Simulation summary

PuNi3-type YIr$_{3}$, r2SCAN structure
functional: HSE06 + Boltzmann transport with a constant mean free path
remark: the same calculation in r2SCAN missed its lab check
apparent carrier density from the size of the mean Hall coefficient at 295 K: 6.20 ×10²² cm⁻³
Hall mobility at 295 K per nm of mean free path: 0.655 cm²/(V s)

4H-SiC (P63mc), Ru on C's site, on the 2a site with 4 Si neighbours at a mean 1.89 Å
functional: r2SCAN with HSE06 band edges
remark: a charge may not be stable
highest stable charge: 3 e
lowest stable charge: -2 e

gas-phase reaction NbCp(CO)4 → Nb(CO)4 + Cp
functional: a collision-limit estimate on ωB97M(2)//PBE0-D3(BJ) with Lindemann falloff
remark: not checked against measurements
log10 of an upper bound on the rate constant in s⁻¹ (300 °C, in 100 Pa of N2): -23.3

dissociative attachment of a free electron to ZrF$_{3}$(NH$_{2}$) (gas phase, products ZrF$_{2}$(NH$_{2}$)⁻ and F)
functional: B2GP-PLYP-D3(BJ)//ωB97X-D3(BJ)
remark: not checked against measurements
thermochemical threshold energy at 0 K: 6.02 eV

bare α-Al$_{2}$O$_{3}$ (0001) substrate, Si atom (bonded to 4 Cl) of intact adsorbed SiCl4, coverage 0.73 per nm²
functional: r2SCAN ΔSCF on r2SCAN+rVV10 geometries
remark: not checked against measurements; at best metastable, as a reacted form is lower
core-level Si 2p3/2 binding-energy shift (relative to Si bonded to 4 Cl in gaseous SiCl4): -0.32 eV
initial-state part of the Si 2p3/2 shift (relative to Si bonded to 4 Cl in gaseous SiCl4): 0.63 eV
final-state (screening) part of the Si 2p3/2 shift (relative to Si bonded to 4 Cl in gaseous SiCl4): -0.95 eV

SiMe3(NMe2) adsorbed on fluorinated monoclinic ZrO2(-111), with 18.0 F per nm², coverage 0.75 per nm², intact
functional: r2SCAN+rVV10
remark: not checked against measurements; the surface is metastable, as it has a lower form; a bond of the surface opens
adsorption energy (negative if bound): -0.82 eV

gaseous Zr(CH2SiMe3)Cl3⁻, doublet, anion of: trichloro(trimethylsilylmethyl)zirconium
functional: ωB97X-D3(BJ)
zero-point energy: 3.804 eV

N_O in amorphous In-Ga-Zn-O (In:Ga:Zn = 4:2:3), at an O site originally bonded to Ga at 1.80 Å, Zn at 1.89 Å, In at 2.14 Å, Fermi level at the conduction band minimum, against ½N2 and ½O2
functional: DD-PBE0
remark: a learned potential made the glass; not checked against measurements, and a related check on crystals missed; one site in one model
formation energy (charge +1): 6.04 eV
formation energy (charge -1): 3.49 eV